Compound	Space group	Case	Functional	Remark	Result
substitutional Cl on the O site in the TiN(001)/m-ZrO₂(010)/TiN(001) MIM stack, O-rich by 5.5 per nm²	-	N = 9.2×10¹³ cm⁻², 2.1 Å from the electrode's outermost plane at interface 1, site with 1 Ti and 2 Zr bonds	r2SCAN	one site in one model; not checked against measurements	ΔE_f at the gate-electrode Fermi level, Cl₂ and O₂ molecules as references 3.18 eV
BPSG with an atomic ratio B:P:Si = 3:2:14 (modeled as Si₂₈B₆P₄O₇₅)	-	reaction Si-O + H2O → Si-OH + H-O of one molecule with one Si-O bond, at the bond giving the lowest saddle point located	PBE0-D3(BJ) on r2SCAN+rVV10 geometries	barely checked against measurements; the glass is a bond-switching model; probably about 0.2 eV too low, to judge by coupled cluster on molecules; the molecule may have easier ways to react	activation energy relative to the molecule's lowest-energy state next to the bond 1.33 eV
gaseous GaH3(NHMe2)⁻	-	doublet, in loosely held pieces, anion of: (dimethylamine)trihydridogallium	ωB97X-D3(BJ)	the ion is at best metastable	Ga Hirshfeld charge -0.25 e; Hirshfeld N_α − N_β for the Ga atom 0.82
beta-silicon nitride	-	Si-site C paired with Si-site Mg (C(Si)–Mg(Si)), charge 0, C1 symmetry, local vibrational mode: the 2nd highest of 4 found about its light atoms	r2SCAN	further local modes may be missing	harmonic wavenumber 1208 cm^-1; ω_harm (¹²C → ¹³C at the defect's C) 1186 cm^-1; harmonic vibrational frequency with one ¹⁴N atom 1.40 Å from the defect's C replaced by ¹⁵N 1202 cm^-1
reaction Ir(C2H4)(Cp)* → Ir(C2H4)* + (Cp)* on Si-terminated IrSi(011) (axes b < a < c)	-	-	RPBE//rev-vdW-DF2	-	activation barrier relative to the adsorbed reactant 0.55 eV
Al(C₂H₅)₃I(ads) → Al(C₂H₅)₂I(ads) + C₂H₅(ads) on Al-terminated theta-CuAl₂(001)	-	-	r2SCAN+rVV10//rev-vdW-DF2	the same calculation in rev-vdW-DF2 missed its lab check; the saddle is mainly another motion than the bond's breaking	activation barrier relative to the adsorbed reactant 0.47 eV
H-terminated Si(111) (one H per surface Si atom)	-	etch step (*Si)SiH2(OH) + H2O(g) → *SiH + SiH2(OH)2(g) (H2O breaking the last Si-Si back bond), 1.15 nm² surface cell	r2SCAN+rVV10	-	ZPE(TS) − ZPE(adsorbed reactant) -0.01 eV; vibrational zero-point correction to the saddle-point energy relative to the infinitely separated reactants 0.07 eV; zero-point vibrational energy (ZPVE) correction to the pre-reaction adsorption energy 0.07 eV; zero-point correction ΔE_ZPE to the energy of reaction from isolated reactants to isolated products 0.00 eV
an N dangling bond (backed by two Ga and one Al) near the interface of Si3N4 on the polar faces of Al0.25Ga0.75N	-	0.8 Å into the Al0.25Ga0.75N from interface 2, the N face, (000-1), of Al0.25Ga0.75N against Si3N4, total charge +1, reaction: N-H + H on an anion → bare N + H2	r2SCAN	one path at one site in one model; an end point may not be fully relaxed; the path dips below its start; more than one step, with one saddle converged; a lower spin state wasn't relaxed; not checked against measurements	ΔE‡ (forward) 5.42 eV
disordered RuO₂/Ru(0001) with 3.8 OH nm⁻², a stand-in for ruthenium's native oxide	-	tetrakis(dimethylamido)hafnium adsorbed on a full inhibitor layer of aniline (bound by aniline + OH* → C6H6N* + H2O; 3.8 per nm²), less one molecule per cell,, 1.57 nm² supercell	transition-state theory on r2SCAN+rVV10	not checked against measurements; one patch of a glass that a learned potential made; with estimated vibrations	molecular desorption activation energy from the local Arrhenius slope at 250 °C 0.90 eV; log10 of the prefactor of molecular desorption in s⁻¹ at 250 °C 19.1; log10(k_des/s⁻¹) for molecular desorption at 150 °C 8.3; log10(k_des/s⁻¹) for molecular desorption at 250 °C 10.4; log10(k_des/s⁻¹) for molecular desorption at 350 °C 11.8
the reaction BH2OC(CF3)(CHC(CF3)(O))* → BHOC(CF3)(CHC(CF3)(O))* + H* on Rh(211)	-	-	optB88-vdW//rev-vdW-DF2	the same calculation in rev-vdW-DF2 missed its lab check	activation barrier relative to the adsorbed reactant 0.23 eV; transition-state energy referenced to the vapour-phase reactant -2.57 eV
aqueous cleavage of the Si-N bond of SiF3-NHSiH3 (a cluster model of silicon nitride) by water (helped by acetic acid)	-	plus 3 explicit H2O, etchant conc. 1 M, proceeding associatively	PBE0-D3(BJ)/SMD//B3LYP-D4	this method missed its lab check; no saddle was found, so a constrained structure stands in for it	relative Gibbs energy of TS1 (Si-O formation, 25 °C, separated reactants taken as zero) 27.6 kJ mol⁻¹; ΔG_TS4 relative to the sum of the isolated reactants (Si-N scission, T = 25 °C) -1.5 kJ mol⁻¹
non-crystalline SiO₂ with 4.1 surface OH groups per square nanometer	-	MoO2Cl2 adsorbed on a full inhibitor layer of butyltrihydroxysilane (bound by Si(nBu)(OH)3 + H* → SiC4H11O2* + H2O; 2.8 per nm²), lateral cell area 1.45 nm², under 10 Pa of gas	transition-state theory on optB88-vdW//r2SCAN+rVV10	not checked against measurements; one patch of a glass that a learned potential made; the slab has a lower form; with estimated vibrations	log10(equilibrium coverage) of the molecularly adsorbed species at 400 °C, as a fraction of sites and with reactions neglected -6.1
MoSi₂ (molybdenum disilicide)	#139	free-standing 1.78 nm thick (101) film, 18 atomic layers thick, Si surface and Mo subsurface layers on each side, 0.99 Å apart before relaxation	r2SCAN	-	g(E_F), electronic density of states per atom at the Fermi level 0.285 states/(eV atom)
perovskite CaTiO3 with 1 Sc for Ti and 1 F for O in 8 formula units	-	lowest arrangement found, stress-free, space group P1, pseudocubic axes a ≤ b ≤ c	PBEsol on r2SCAN+rVV10 geometries	this method missed its lab check	ion-clamped dielectric constant in the a direction 5.80; ε_∞ along b 5.85; high-frequency dielectric constant along c 5.60
L10 GaTi	-	relaxed using the r2SCAN functional	r2SCAN+SOC	-	product of bulk resistivity and electron mean free path for current along a, with constant mean free path 8.88 ×10⁻¹⁶ Ω m²; resistivity–mean free path product for transport along c, constant-λ approximation 12.6 ×10⁻¹⁶ Ω m²; product of bulk resistivity and electron mean free path ρ_0λ (constant λ, conductivity averaged over directions) 9.84 ×10⁻¹⁶ Ω m²
HfO₂(-111) (monoclinic, hydroxylated, 2.3 terminal OH nm⁻² + 2.3 bridging OH nm⁻²)	-	C atom (in C3H5O2; bonded to 2 O and C) of reacted EtCOOH (split into C3H5O2 (on Hf) and H (on O)), adsorption density 0.76 nm⁻²	PBEsol ΔSCF on r2SCAN+rVV10 geometries	its lab check passed, but had no case like this; other products may be lower; less sure, as electrons probably drifted into a level that the hole pulls down	C 1s core-electron binding energy (CEBE) from the adsorbate-free substrate's vacuum level on a scale anchored to one measured line 293.58 eV